First-principles data

Calculations on La3In3Al2 (Cmcm) with r2SCAN meta-GGA yield a La 5d orbital occupancy per atom of 2.2, a band center ε_5d − EF of occupied La states of -1.70 eV, a La 4f orbital occupancy per atom of 0.1, a band center ε_4f − EF of occupied La states of -1.31 eV, an In 5s orbital occupancy per atom of 1.1 and a band center ε_5s − EF of occupied In states of -5.78 eV. With r2SCAN meta-GGA, we obtain for Ca2La2Y (P-3m1) a La 5d orbital occupancy per atom of 2.5, a band center ε_5d − EF of occupied La states of -0.88 eV, a La 4f orbital occupancy per atom of 0.1, a band center ε_4f − EF of occupied La states of -0.64 eV, an Y 4d orbital occupancy per atom of 1.8 and a band center ε_4d − EF of occupied Y states of -0.87 eV. With r2SCAN meta-GGA, we obtain for Sc3MgHf (P21/m) a plasma frequency of 1.59 eV, an rms Fermi velocity ⟨v_F²⟩^(1/2) of 1.53 ×10⁵ m/s, a resistivity–mean free path product (ρλ) of 32.2 ×10⁻¹⁶ Ω m², an ωp,min of 0.81 eV, a Drude plasma energy (maximum over directions) of 2.35 eV and a figure of merit ρλ along the optimal transport axis of 15.5 ×10⁻¹⁶ Ω m². With r2SCAN with spin–orbit coupling, we obtain for BaCa3Br8 (R-3m) a magnitude of the valence-band spin splitting of 0.00 meV, a k-linear spin-splitting coefficient of the valence band of 0.00 eV Å, a conduction-band spin splitting of 0.00 meV and a conduction band spin splitting parameter αc of 0.00 eV Å.